First-principles data

At the r²SCAN level, hexagonal Sc3Ir2Zn3 intermetallic in P-62m, no. 189 shows a CIE L* of 79, a CIELAB a* of 4, a yellowness (b*) of 2 and a metric chroma C*ab of 5.

According to r²SCAN, orthorhombic hafnium niobium boride (Hf3NbB4) in Amm2, no. 38 has a wavelength of the reflectance dip of 420 nm and a reflectivity at the dip wavelength of 39 %.

At the r²SCAN+U+rVV10 level, triclinic MoTlHCl6 in P1, no. 1 shows an E above hull of 71 meV/atom, a mass density of 3.72 g/cm3 and a formation enthalpy with spin-orbit coupling of -0.952 eV/atom.

According to r²SCAN, orthorhombic scandium osmium oxide (Sc3OsO) in Cmcm, no. 63 has a worst-axis resistivity scaling figure of merit ρ0 × λ of 37.6 ×10⁻¹⁶ Ω m².